Within r²SCAN (on a learned potential's structures, which DFT didn't relax again where its forces were small, with any size correction from that potential's own relaxations), monoclinic TbSnO$_3$Cl (space group C2/m, no. 12) is found to have a migration barrier for interstitial H along the easiest path of 1.025 eV. Within a learned potential, on slabs that it relaxed and DFT didn't, W3B2 (space group Cmmm) (face: (0 2 1)) is found to have a mean surface energy of the equilibrium shape, from slabs that a learned potential relaxed and DFT didn't of 3.35 J/m², a share of the equilibrium shape on its main form of face, from slabs that a learned potential relaxed and DFT didn't of 46.9 %, a flatness of the equilibrium shape, from slabs that a learned potential relaxed and DFT didn't of 1.03, an elongation of the equilibrium shape, from slabs that a learned potential relaxed and DFT didn't of 1.01, a sphericity of the equilibrium shape, from slabs that a learned potential relaxed and DFT didn't of 0.94 and a share of the equilibrium shape on {021}, from slabs that a learned potential relaxed and DFT didn't of 1 %. rhombohedral Ca$_4$PtO$_6$ (space group R$\bar{3}$c, no. 167) was studied in r²SCAN, where its density equals 5.34 g/cm³, its energy above competing phases equals 5 meV/atom and its cohesive energy equals 5.40 eV/atom. rhombohedral Ba$_2$SrTeO$_6$ (space group R$\bar{3}$, no. 148) was studied in HSE (remark: without LO-TO splitting), where its highest zone-center phonon frequency equals 741 cm⁻¹. Within r²SCAN, tetragonal ordered Ag$_2$Te$_{0.5}$Se$_{2.5}$ (space group I4/m, no. 87) is found to have a volume of 21.9 Å³ per atom. trigonal AlGeO$_3$ (space group P$\bar{3}$1m, no. 162) was studied in HSE, where its calculated least direct gap equals 5.04 eV, its density equals 4.21 g/cm³ and its energy above competing phases equals 6 meV/atom. Within r²SCAN, monoclinic Pb$_2$SiS$_4$ (space group P2$_1$/c, no. 14) is found to have a formation energy of -0.75 eV per atom. orthorhombic BaMg$_2$O$_3$ (space group Cmc2$_1$, no. 36) (without spin polarization) was studied in r²SCAN, where its volume equals 15.1 Å³ per atom. cubic TmCuAgIn (space group F$\bar{4}$3m, no. 216) was studied in r²SCAN, where its density equals 10.00 g/cm³, its energy above competing phases equals 48 meV/atom and its states at Fermi level equals 0.33 per eV per atom. Within r²SCAN+rVV10, the (110) face of orthorhombic ThTaGe$_2$ (space group Pnma, no. 62) is found to have a surface energy of 1.56 J/m². Within rev-vdW-DF2, tetradymite-type Sb$_2$Te$_2$Se is found to have a formation energy of -0.18 eV per atom. Within r²SCAN+rVV10, tetragonal SrCu$_2$Sb$_2$ (space group P4/nmm, no. 129) is found to have a volume of 22.1 Å³ per atom.